Computed values

Formula; Space group; System; Method; Theoretical width of the largest electronic gap close to EF [eV]; Theoretical E_gap (HOMO-LUMO) [eV]
Mg2Zn4S5N; Cm, no. 8; near configuration; DFT (PBEsol); 1.927; 0.000